First-principles data

With r²SCAN ΔSCF on r²SCAN+rVV10 geometries, we obtain for a C atom (in C6H18ClGaSbSi2; bonded to 3 H and Si; one of 6 alike) of the adsorbed product of the step O-GaCl2* + Sb(SiMe3)3 → O-GaCl(Sb(SiMe3)2)* + SiMe3Cl (earlier: GaCl3 monomer binds at O-H and loses Cl as HCl) on α-cristobalite SiO2(101) with 4.9 single silanols per nm² (coverage 0.61 per nm²) (remark: not checked against measurements; the product may have lower forms; less sure, as electrons probably drifted into a level that the hole pulls down) a core-level C 1s binding-energy shift (relative to C bonded to 3 H and Si in gaseous Sb(SiMe3)3) of 0.09 eV and a final-state (screening) part of the C 1s shift (relative to C bonded to 3 H and Si in gaseous Sb(SiMe3)3) of -0.41 eV.
Calculations on a C atom (in C4H12NSi; bonded to 2 H, N and C; C-N 1.48 Å, C-C 1.52 Å) of the adsorbed product of the step O-H* + SiH2(NEt2)2 → O-SiH2(NEt2)* + HNEt2 on hydroxylated monoclinic HfO2(-111), with 2.3 terminal OH, 2.3 bridging OH and 2.3 H2O per nm² (coverage 0.76 per nm²) with PBEsol ΔSCF on r²SCAN+rVV10 geometries (remark: not checked against measurements; the product may have lower forms) yield a ΔBE C 1s vs. C bonded to 2 H, N and C in SiH2(NEt2)2(g) of -0.47 eV.
With r²SCAN ΔSCF on r²SCAN+rVV10 geometries, we obtain for a C atom (in C3H9Si; bonded to 3 H and Si; one of 3 alike) of the adsorbed product of the step SiMe3(NMe2) → SiMe3* + NMe2* on bare Cu(110) surface (surface concentration Γ = 0.93 nm⁻²) (remark: not checked against measurements; the product may have lower forms) a core-level C 1s binding-energy shift (relative to C bonded to 3 H and Si in gaseous SiMe3(NMe2), after adding the adsorbate-free surface's work function) of -1.45 eV, a C 1s BE shift (initial-state only, adsorbate-free surface WF added, vs. C bound to 3 H and Si in TMSDMA gas) of 0.72 eV and a C 1s binding energy shift due to final-state screening (reference: carbon attached to 3 H and one Si in an isolated SiMe3(NMe2) molecule, after addition of the work function of the surface without adsorbate) of -2.17 eV.
With PBEsol ΔSCF on r²SCAN+rVV10 geometries, we obtain for a C atom (in C16H41HfN4; bonded to 2 H, N and C; one of 8 alike) of reacted Hf(NEt2)4 (turned into C16H41HfN4 (with H from the slab, on O)) on hydroxylated monoclinic ZrO2(-111), with 4.5 bridging OH per nm² (coverage 0.56 per nm²) (remark: not checked against measurements; other products may be lower) a core-level C 1s binding-energy shift (relative to C bonded to 2 H, N and C in gaseous Hf(NEt2)4, a mean over 8 such atoms) of -0.40 eV.